{"compound": "CH3N(C)CH adsorbed on Ni(111)", "method": "rev-vdW-DF2", "closest C(ads)–Ni(surf) contact [Å]": 1.82, "closest N(ads)–Ni(surf) contact [Å]": 2.21, "largest C-N bond length inside the adsorbate [Å]": 1.47, "C-H bond length of the adsorbed species [Å]": 1.10}
{"compound": "adsorbed CH₃NCH on Al/Ni-terminated NiAl(110)", "method": "rev-vdW-DF2", "closest C(ads)–Ni(surf) contact [Å]": 1.96, "closest C(ads)–Al(surf) contact [Å]": 2.25, "closest N(ads)–Al(surf) contact [Å]": 1.93, "closest N(ads)–Ni(surf) contact [Å]": 2.05, "largest C-H bond length inside the adsorbate [Å]": 1.11, "largest C-N bond length inside the adsorbate [Å]": 1.47}
{"compound": "adsorbed CH₂NCH on the Ni-terminated (100) surface of δ-Ni₂Si (axis convention b < a < c)", "method": "rev-vdW-DF2", "closest C(ads)–Ni(surf) contact [Å]": 1.91, "largest C-H bond length inside the adsorbate [Å]": 1.11, "largest C-N bond length inside the adsorbate [Å]": 1.36}
{"compound": "W(CO)₆ on the bare (010) surface of orthorhombic NiSi (Pnma, b the shortest lattice parameter)", "system": "coverage 0.89 per nm², intact", "method": "r2SCAN+rVV10", "remark": "the thin slab distorts; the surface is metastable, as it has a lower form; a bond of the surface opens", "shortest bond length between an C atom of the adsorbate and an Ni atom of the surface [Å]": 1.88, "shortest bond length between an C atom of the adsorbate and an Si atom of the surface [Å]": 1.85, "shortest bond length between an O atom of the adsorbate and an Si atom of the surface [Å]": 1.78, "largest change in W–C bond distance upon adsorption [Å]": 0.311, "largest change in C–O bond distance upon adsorption [Å]": 0.159}